{"formula": "InAl3N3As", "sg": "R3m", "case": "+1.5% biaxial strain in the (0001) plane", "xc": "HSE06", "remark": "doubtful", "energy difference ΔE with respect to the unstrained lattice [meV per atom]": 5.301}
{"formula": "CuPN2", "sg": "I-42d", "case": "-0.8% biaxial strain in the (110) plane", "xc": "r²SCAN-L", "energy difference ΔE with respect to the unstrained lattice [meV per atom]": 1.710, "⟨σ_∥⟩ (tension positive) [GPa]": -3.263}
{"formula": "B5N2P2As", "sg": "I-4m2", "case": "-3% uniaxial strain along [001]", "xc": "r2SCAN", "energy difference ΔE with respect to the unstrained lattice [meV per atom]": 11.30, "uniaxial normal stress (compression negative) [GPa]": -12.15}
{"formula": "Al2NP", "sg": "Pmc21", "case": "-3% biaxial strain in the (010) plane, other dimensions held", "xc": "PET-OMat-S (machine-learned potential)", "energy difference ΔE with respect to the unstrained lattice [meV per atom]": 25.04, "⟨σ_∥⟩ (tension positive) [GPa]": -9.478}
{"formula": "ordered GaP0.5Sb0.5", "sg": "R3m", "case": "-2.4% biaxial strain in the (0001) plane", "xc": "PBEsol", "energy difference ΔE with respect to the unstrained lattice [meV per atom]": 12.97, "⟨σ_∥⟩ (tension positive) [GPa]": -3.722}
{"formula": "yttrium dialuminide", "sg": "P6/mmm", "case": "+2% biaxial strain in the (0001) plane, other dimensions held", "xc": "HSE06", "remark": "doubtful", "energy difference ΔE with respect to the unstrained lattice [meV per atom]": 11.17}
{"formula": "wurtz-stannite Ag2CdSiS4", "case": "+1.6% biaxial strain in the (010) plane", "xc": "PBEsol+D3", "energy difference ΔE with respect to the unstrained lattice [meV per atom]": 2.506, "⟨σ_∥⟩ (tension positive) [GPa]": 1.204}
{"formula": "Cd2HfO4", "sg": "C2/m", "case": "+2.25% biaxial strain in the (001) plane", "xc": "PET-MAD-S 1.6 (machine-learned potential)", "energy difference ΔE with respect to the unstrained lattice [meV per atom]": 5.736, "⟨σ_∥⟩ (tension positive) [GPa]": 2.931}
{"formula": "Ga2Al3P3As2", "sg": "R3m", "case": "+1% biaxial strain in the (0001) plane, other dimensions held", "xc": "GFN1-xTB (tight binding)", "energy difference ΔE with respect to the unstrained lattice [meV per atom]": 2.158, "⟨σ_∥⟩ (tension positive) [GPa]": 1.519}
{"formula": "Ge5SSeTe3", "sg": "Cm", "case": "+2% biaxial strain in the (001) plane, other dimensions held", "xc": "r²SCAN+SOC", "energy difference ΔE with respect to the unstrained lattice [meV per atom]": 4.621, "⟨σ_∥⟩ (tension positive) [GPa]": 1.355}
{"formula": "In4Al2AsSb5", "sg": "P3m1", "case": "+1% biaxial strain in the (0001) plane", "xc": "PET-OMat-S (machine-learned potential)", "energy difference ΔE with respect to the unstrained lattice [meV per atom]": 1.894, "⟨σ_∥⟩ (tension positive) [GPa]": 0.893}
{"formula": "layered perovskite Sr2VO4", "case": "+1.6% biaxial strain in the (100) plane", "xc": "MACE-MPA-0 (machine-learned potential)", "energy difference ΔE with respect to the unstrained lattice [meV per atom]": 3.844, "⟨σ_∥⟩ (tension positive) [GPa]": 2.779}
{"formula": "Ba2ZrPbO6", "sg": "Fm-3m", "case": "-0.5% uniaxial strain along [111]", "xc": "r2SCAN", "energy difference ΔE with respect to the unstrained lattice [meV per atom]": 0.235, "uniaxial normal stress (compression negative) [GPa]": -0.992}
{"formula": "disilicon dinitride oxide", "sg": "Cmc21", "case": "-1.5% biaxial strain in the (010) plane", "xc": "PBEsol", "energy difference ΔE with respect to the unstrained lattice [meV per atom]": 5.352, "⟨σ_∥⟩ (tension positive) [GPa]": -4.767}
{"formula": "ordered Cd0.75Zn0.25O", "sg": "P-43m", "case": "+1% biaxial strain in the (110) plane", "xc": "PBEsol", "energy difference ΔE with respect to the unstrained lattice [meV per atom]": 1.174, "⟨σ_∥⟩ (tension positive) [GPa]": 1.294}
{"formula": "KNa2LaI6", "sg": "R3", "case": "+0.5% biaxial strain in the (0001) plane", "xc": "r2SCAN", "energy difference ΔE with respect to the unstrained lattice [meV per atom]": 0.124, "⟨σ_∥⟩ (tension positive) [GPa]": 0.091}
{"formula": "Ge2Si", "sg": "I41/amd", "case": "+2% biaxial strain in the (110) plane", "xc": "Tersoff (force field)", "energy difference ΔE with respect to the unstrained lattice [meV per atom]": 8.023, "⟨σ_∥⟩ (tension positive) [GPa]": 2.888}
{"formula": "aluminium monoxycarbide", "sg": "R-3m", "case": "+1% biaxial strain in the (11-20) plane", "xc": "r2SCAN", "energy difference ΔE with respect to the unstrained lattice [meV per atom]": 2.685, "⟨σ_∥⟩ (tension positive) [GPa]": 4.265}
{"formula": "ordered Rb0.5K2.5P", "sg": "P3m1", "case": "-0.75% biaxial strain in the (0001) plane", "xc": "LDA", "energy difference ΔE with respect to the unstrained lattice [meV per atom]": 0.584, "⟨σ_∥⟩ (tension positive) [GPa]": -0.353}
{"formula": "In2Ga2PAs3", "sg": "R3m", "case": "+3% biaxial strain in the (10-10) plane", "xc": "Hartree-Fock", "energy difference ΔE with respect to the unstrained lattice [meV per atom]": 23.37, "⟨σ_∥⟩ (tension positive) [GPa]": 4.515}
{"formula": "thortveitite-type scandium digermanate", "case": "-1.5% biaxial strain in the (100) plane", "xc": "MACE-MPA-0+D3(BJ) (machine-learned potential)", "energy difference ΔE with respect to the unstrained lattice [meV per atom]": 3.507, "⟨σ_∥⟩ (tension positive) [GPa]": -2.966}
{"formula": "plumbic oxide", "sg": "I41/amd", "case": "+1.5% biaxial strain in the (100) plane", "xc": "r2SCAN", "energy difference ΔE with respect to the unstrained lattice [meV per atom]": 4.366, "⟨σ_∥⟩ (tension positive) [GPa]": 2.808}
{"formula": "CaSb2SnO6", "sg": "R3", "case": "+0.75% shear strain between [1-100] and [0001]", "xc": "PBEsol", "energy difference ΔE with respect to the unstrained lattice [meV per atom]": 0.057, "τ_shear [GPa]": 0.156}
{"formula": "Ba4Ge3O10", "sg": "I4/mmm", "case": "-1.5% uniaxial strain along [110]", "xc": "PET-MAD-S 1.6+D3(BJ) (machine-learned potential)", "energy difference ΔE with respect to the unstrained lattice [meV per atom]": 2.600, "uniaxial normal stress (compression negative) [GPa]": -4.277}
{"formula": "chalcopyrite zinc silicon nitride", "case": "+2% biaxial strain in the (110) plane", "xc": "mBEEF", "energy difference ΔE with respect to the unstrained lattice [meV per atom]": 11.92, "⟨σ_∥⟩ (tension positive) [GPa]": 8.787}
{"formula": "zinc metagermanate", "sg": "Amm2", "case": "+1% uniaxial strain along [010]", "xc": "rigid-ion Morse (force field)", "energy difference ΔE with respect to the unstrained lattice [meV per atom]": 0.858, "uniaxial normal stress (compression negative) [GPa]": 1.968}
{"formula": "ordered Sn0.875Si0.125", "sg": "R3m", "case": "+0.75% biaxial strain in the (11-20) plane", "xc": "PET-OMAD-S (machine-learned potential)", "energy difference ΔE with respect to the unstrained lattice [meV per atom]": 0.895, "⟨σ_∥⟩ (tension positive) [GPa]": 0.585}
{"formula": "AuLiCuPSe4", "sg": "I-4", "case": "+1.5% uniaxial strain along [001], other dimensions held", "xc": "r2SCAN", "energy difference ΔE with respect to the unstrained lattice [meV per atom]": 0.939, "uniaxial normal stress (compression negative) [GPa]": 0.896}
{"formula": "AgGaGeSe4", "sg": "I-4", "case": "+2.4% uniaxial strain along [100]", "xc": "r2SCAN", "energy difference ΔE with respect to the unstrained lattice [meV per atom]": 1.477, "uniaxial normal stress (compression negative) [GPa]": 0.778}
{"formula": "MgCd2Te3", "sg": "Cmc21", "case": "-2.25% uniaxial strain along [001]", "xc": "r2SCAN", "energy difference ΔE with respect to the unstrained lattice [meV per atom]": 2.862, "uniaxial normal stress (compression negative) [GPa]": -1.154}
{"formula": "MgBe2SeS2", "sg": "Cc", "case": "-2.4% uniaxial strain along [001]", "xc": "SG4", "energy difference ΔE with respect to the unstrained lattice [meV per atom]": 2.979, "uniaxial normal stress (compression negative) [GPa]": -2.217}
{"formula": "MgHgSn2P4", "sg": "I-4", "case": "+1.6% uniaxial strain along [001]", "xc": "MACE-MPA-0 (machine-learned potential)", "energy difference ΔE with respect to the unstrained lattice [meV per atom]": 0.751, "uniaxial normal stress (compression negative) [GPa]": 0.579}